Simulation summary

Hg2Zn5S7 (space group R3m)
functional: GGA-PBEsol
formation energy: -0.6 eV per atom

rhombohedral Mn$_{3}$ReHf$_{2}$ (space group R$\bar{3}$m, rhombohedral)
functional: MACE-MPA-0 (machine-learned potential)
formation energy: -0.3 eV per atom

tetragonal PbSr$_{4}$S$_{5}$ (space group I4/m, tetragonal)
functional: r²SCAN
formation energy: -2.1 eV per atom

tetragonal Al$_{2}$Cu$_{2}$NiPtTa$_{2}$ (space group P$\bar{4}$m2, tetragonal)
functional: HSE
formation energy: -0.4 eV per atom

tetragonal Fe$_{9}$PdMn$_{2}$ (space group P4/mmm, tetragonal)
functional: r²SCAN
remark: doubtful: it includes the strain energy of another functional's geometry
formation energy: 0.2 eV per atom

tetragonal IrNdAs (space group I4$_{1}$md, tetragonal)
functional: GGA-PBEsol
formation energy: -0.9 eV per atom

cubic Cs$_{3}$SO$_{4}$H (space group P$\bar{4}$3m, cubic)
functional: r²SCAN
formation energy: -1.6 eV per atom

Zr2MnIr2CoAl2 (space group P-4m2)
functional: MACE-MPA-0 (machine-learned potential)
formation energy: -0.7 eV per atom

orthorhombic ScSrS$_{2}$ (space group Imma, orthorhombic), P-1 order
functional: AM05
remark: doubtful: it includes the strain energy of another functional's geometry
formation energy: -1.8 eV per atom

Ta2Ga2O2BrCl7 (space group P1)
functional: r2SCAN+rVV10
formation energy: -1.7 eV per atom

H8Zn3P2O12 (space group P21/c)
functional: r2SCAN+rVV10
formation energy: -1.7 eV per atom
experimental value: H8Zn3P2O12 (α-hopeite, Pnma): formation enthalpy = -4102 kJ/mol (298 K)

rhombohedral SnZr$_{3}$HfO$_{10}$ (space group R3m, rhombohedral)
functional: r²SCAN
formation energy: -3.3 eV per atom

hexagonal Co$_{7}$Mn (space group P$\bar{6}$m2, hexagonal)
functional: SevenNet-l3i5 (machine-learned potential)
formation energy: 0.0 eV per atom

hexagonal Rh$_{3}$BaGe$_{2}$ (space group P6/mmm, hexagonal)
functional: rev-vdW-DF2
remark: doubtful: it includes the strain energy of another functional's geometry
formation energy: -0.5 eV per atom

tetragonal AlSc$_{4}$Mg$_{3}$ (space group P4/mmm, tetragonal)
functional: SevenNet-0 (machine-learned potential)
formation energy: -0.2 eV per atom

CmPd3 (space group Pm-3m)
functional: GGA-PBEsol
formation energy: -0.8 eV per atom

NiMoH6 (space group R-3m)
functional: vdW-DF2
formation energy: 0.4 eV per atom

cubic PtIrBa$_{2}$S$_{6}$ (space group Fm$\bar{3}$m, cubic)
functional: GGA-PBEsol
formation energy: -0.8 eV per atom

tetragonal Al$_{2}$La$_{4}$O (space group I4/mmm, tetragonal)
functional: LDA
formation energy: -1.0 eV per atom

tetragonal InCsSe (space group P4/nmm, tetragonal)
functional: r²SCAN
formation energy: -0.7 eV per atom

rhombohedral RuKS$_{3}$ (space group R$\bar{3}$m, rhombohedral)
functional: GGA-PBEsol
formation energy: -0.6 eV per atom

trigonal Sn$_{2}$Ag$_{3}$Ni$_{6}$Pd (space group P$\bar{3}$m1, trigonal)
functional: SevenNet-0 (machine-learned potential)
formation energy: 0.0 eV per atom

rhombohedral NbRbO$_{3}$ (space group R3m, rhombohedral)
functional: GGA-PBEsol
formation energy: -2.6 eV per atom

tetragonal SnPb$_{4}$S$_{3}$Se$_{2}$ (space group I4/mmm, tetragonal)
functional: GGA-PBEsol
formation energy: -0.5 eV per atom

Cs4Au2BiP (space group Amm2)
functional: vdW-DF-cx
remark: doubtful: it includes the strain energy of another functional's geometry
formation energy: -0.5 eV per atom

tetragonal CuPtZr$_{4}$ (space group I422, tetragonal)
functional: WC
remark: doubtful: it includes the strain energy of another functional's geometry
formation energy: -0.5 eV per atom

orthorhombic Hg$_{5}$MgS$_{6}$ (space group C222, orthorhombic)
functional: GGA-PBEsol
remark: doubtful
formation energy: -0.4 eV per atom

tetragonal LiCu$_{2}$Au (space group I$\bar{4}$m2, tetragonal)
functional: GGA-PBEsol
formation energy: -0.2 eV per atom

tetragonal Zn$_{3}$Rh$_{12}$Cr (space group P4/mmm, tetragonal)
functional: GGA-PBEsol
formation energy: -0.1 eV per atom

trigonal GaB$_{2}$NSb$_{2}$ (space group P3m1, trigonal)
functional: HSE
formation energy: 0.2 eV per atom

monoclinic Ga$_{4}$PAsBiSb (space group Pm, monoclinic)
functional: LDA
remark: doubtful: it includes the strain energy of another functional's geometry
formation energy: -0.1 eV per atom

SrCrF4 (space group I4/mcm), spins ferromagnetic
functional: GGA-PBEsol
formation energy: -3.1 eV per atom